DFT results

Formula & Space group & Case & Theory & Remark & Result \\
\hline
α-quartz germania & No. 152 & S$_{\mathrm{O}}$ defect, net spin 0 μB at charge +2 and 1 μB at charge +1, in a metastable form at charge +2 & DD-r2SCAN & the same atoms are lower as another defect & generalised configuration coordinate offset ΔQ between the +2 and +1 charge states 9.92 amu^½ Å; largest atom displacement on changing charge state, +2/+1 1.16 angstrom \\
tetragonal SrTiO3 & I4/mcm & Mn on Ti's site, net spin 4 μB at charge -1 and 5 μB at charge -2 & HISS & depends on the cell's size; may include a distortion of the host itself & generalised configuration coordinate offset ΔQ between the -1 and -2 charge states 3.26 amu^½ Å; largest atom displacement on changing charge state, -1/-2 0.22 angstrom \\
cubic yttria & No. 206 & Cu$_{\mathrm{Y}}$ defect, on the Y site with 6 O neighbours at a mean 2.28 Å, net spin 2 μB at charge 0 and 1 μB at charge -1, in a metastable form at charge 0 & HISS & - & generalised configuration coordinate offset ΔQ between the 0 and -1 charge states 2.82 amu^½ Å; largest atom displacement on changing charge state, 0/-1 0.17 angstrom \\
V_O near the interface of amorphous Al$_{2}$O$_{3}$ deposited on monolayer MoS$_{2}$ & - & 6.3 Å into the amorphous Al2O3 from interface 2, at a site bonded to 3 Al & HSE06+D3(BJ) & one site in one model; one charge is only metastable; includes a wider rearrangement of the stack; not converged with the cell's size; a lower structure may be missing; this method missed its lab check; includes rebonding & mass-weighted structural difference between the equilibrium geometries in charge states +2 and 0 14.7 amu^½ Å \\